First-principles data

MgCd3SeTe3 (Pm) was studied in LDA, where its mh* (harmonic average over directions) equals 0.160 m₀.

Within r2SCAN+D3(BJ), YClBr2 (C2/m) is found to have a mh* (harmonic average over directions) of 1.486 m₀.